DFT results

Crystal  Symmetry  System  Method  Average Fermi velocity [×10⁵ m/s]
CaGaSn  P63/mmc  geometry optimized at the r²SCAN level  LAK  5.43
Mg3Pd  P63/mmc  r2SCAN structure  DFT (r2SCAN)  9.19